{"compound": "adsorbed Co monomer on I-modified Cu(111) (¼ ML I)", "method": "transition-state theory on RPBE with r2SCAN+rVV10's prefactor", "remark": "not checked against measurements; the search for paths was incomplete; the added element's arrangement is assumed; only a scale, as the barrier is under 3 kT", "rate constant k_hop(250 °C) per path, easiest direction [s⁻¹]": 1.9e+11, "rate constant k_hop(400 °C) per path, easiest direction [s⁻¹]": 3.4e+11}
{"compound": "a single Zr adatom on Ru(0001)", "method": "transition-state theory on PBEsol with r2SCAN+rVV10's prefactor", "remark": "the same calculation in r2SCAN+rVV10 missed its lab check on barriers", "rate constant k_hop(25 °C) per path, easiest direction [s⁻¹]": 740000, "rate constant k_hop(100 °C) per path, easiest direction [s⁻¹]": 1.5e+07, "rate constant k_hop(250 °C) per path, easiest direction [s⁻¹]": 4.7e+08, "rate constant k_hop(400 °C) per path, easiest direction [s⁻¹]": 3.2e+09}
{"compound": "isolated P adatom on clean β-Mo2N(001)", "method": "transition-state theory on rev-vdW-DF2", "remark": "the same calculation in r2SCAN+rVV10 missed its lab check on barriers", "rate constant k_hop(25 °C) per path, easiest direction [s⁻¹]": 1.1e-23, "rate constant k_hop(100 °C) per path, easiest direction [s⁻¹]": 1.7e-16, "rate constant k_hop(250 °C) per path, easiest direction [s⁻¹]": 2.6e-08, "rate constant k_hop(400 °C) per path, easiest direction [s⁻¹]": 0.00090}
{"compound": "single palladium adatom supported on monolayer PtSe2 in the 1T phase", "method": "transition-state theory on rev-vdW-DF2 with r2SCAN+rVV10's prefactor", "remark": "the same calculation in r2SCAN+rVV10 missed its lab check on barriers", "rate constant k_hop(25 °C) per path, easiest direction [s⁻¹]": 1e+09, "rate constant k_hop(100 °C) per path, easiest direction [s⁻¹]": 4.5e+09, "rate constant k_hop(250 °C) per path, easiest direction [s⁻¹]": 2.4e+10, "rate constant k_hop(400 °C) per path, easiest direction [s⁻¹]": 6.1e+10}